Simulation summary

Task: estimate the rev-vdW-DF2 result for HfNbTa2Ge2 (space group Cmcm) (remark: doubtful: it includes the strain energy of another functional's geometry).
Answer: mixing energy relative to HfTaGe and NbTaGe in the I4/mmm structure -6.848 meV atom⁻¹

Task: estimate the MACE-MPA-0 (machine-learned potential) result for Hf3NbTa4Ge4 (space group Amm2) (remark: doubtful: the cell and its end members may not have kept one structure).
Answer: mixing energy relative to HfTaGe and NbTaGe in the I4/mmm structure -3.865 meV atom⁻¹

Task: estimate the rev-vdW-DF2 result for HfNb3Ta4Ge4 (space group Amm2) (remark: doubtful: it includes the strain energy of another functional's geometry).
Answer: mixing energy relative to HfTaGe and NbTaGe in the I4/mmm structure -6.670 meV atom⁻¹